First-principles data

| compound | space group | case | theory | E_form [eV atom⁻¹] | experiment |
|---|---|---|---|---|---|
| monoclinic Ba2GaAl3S8 | Pm | - | DFT-r2SCAN | -1.66 | - |
| hexagonal Re2B | P63/mmc | - | r²SCAN+rVV10 | -0.23 | - |
| orthorhombic Ag3Ge | Pmma | spin-unpolarized | DFT-r2SCAN | 0.10 | - |
| tetragonal BeCN2 | I-4m2 | - | r²SCANh | -0.54 | - |
| monoclinic AgSbS2 | Cm | - | DFT-HSE06 | -0.18 | AgSbS2 (phase not stated): formation enthalpy -103 kJ/mol (298 K, EMF) |
| monoclinic RbCrVO3F3 | P21/m | - | r²SCAN+U | -2.74 | - |
| monoclinic ScSbS3 | P21/m | - | r²SCAN+rVV10 | -1.21 | - |
| LaAg8Al4 | I4/mmm | - | DFT-r2SCAN | -0.22 | - |
| trigonal HgWAsPSe2 | P3m1 | - | r²SCAN+rVV10 | -0.27 | - |
| tetragonal Sc4MgTiOs4 | P4/m | - | DFT-PBEsol | -0.34 | - |
| orthorhombic ReAsSe | Pmn21 | - | r²SCAN+rVV10 | -0.20 | - |
| rocksalt ScO | - | - | DFT-r2SCAN | -3.12 | - |